Computed values

According to r2SCAN+rVV10, a neutral vanadium monovacancy (v<sub>V</sub>) (site 2 of 3) in V<sub>3</sub>Cr<sub>3</sub>Mn<sub>2</sub> [Pmmm] (32-atom supercell) has a density of states within about 0.4 eV of the Fermi energy of 0.739 states/eV per atom.

At the DFT-r2SCAN level, a neutral Al-on-Ir antisite defect (AlIr) (next to 4 Al and 8 Ir) in Ir<sub>6</sub>InAl [P4/mmm] (32-atom supercell, elemental reference states) shows a formation enthalpy of -1.45 eV.

According to DFT-PBEsol, the (100) surface of RuAl3 [P42/mnm] (9.7 Å film) has a surface energy σ of 2.27 J/m².

At the DFT-HSE06 level, Hg at the Ag position (HgAg) (site 1 of 2) in Ag<sub>3</sub>BiSe<sub>4</sub> [I-42m] (1 out of 12) shows a ΔE<sub>sub</sub> of -0.32 eV.

According to DFT-HSE06, the (001) surface of pyrite-type FeTe<sub>2</sub> [Pa-3] (9.3-Å-thick slab) has a calculated minimum direct energy gap of 1.763 eV.

According to DFT-HSE06, I at the Te position (ITe) in rocksalt SnTe [Fm-3m] (1 out of 16) (remark: doubtful: it includes the strain energy of another functional's geometry) has a ΔE<sub>sub</sub> of 0.61 eV.

At the DFT-r2SCAN level, the (010) surface of Ti<sub>5</sub>FeN<sub>6</sub> [C2/m] (8.9-Å-thick slab) (remark: not the ground state) shows an average nearest-neighbor distance of 2.031 Å, a film thickness t from the outermost nuclear positions of 7.508 Å and a shortest nearest-neighbor distance of 1.987 Å.

According to DFT-r2SCAN, the (11-20) surface of Nb<sub>2</sub>CN [P-6m2] (4.5-Å-thick slab) has a surface energy σ of 3.00 J/m².

According to PET-OMat-S (machine-learned potential), MoNi<sub>4</sub>Pd<sub>2</sub>Zn [P-4m2] has a volume per atom of 12.8 Å3/atom.

At the PET-OMAD-S (machine-learned potential) level, a neutral Te monovacancy (VTe) in Ge<sub>2</sub>TeS<sub>2</sub> [Cc] (30-atom supercell, elemental reference states) shows a formation enthalpy of 0.69 eV.

At the PET-OMAD-S (machine-learned potential) level, Ba<sub>5</sub>Ca [P-62m] shows a Voigt–Reuss–Hill shear modulus of 4.68 GPa, an E<sub>VRH</sub> of 11.75 GPa, an elastic modulus C<sub>11</sub> of 14.32 GPa, an elastic modulus C<sub>12</sub> of 8.35 GPa, an elastic modulus C<sub>13</sub> of 1.55 GPa and an elastic modulus C<sub>33</sub> of 20.50 GPa.

According to PBEsol+DMFT, Ni3Zn3Ga [R-3m] has a largest long-lived d-shell local moment in the paramagnetic state of 0.049 μ_B, a largest instantaneous d-shell moment m<sub>inst</sub> of 0.908 μ_B and a mass enhancement m*/m of 1.173.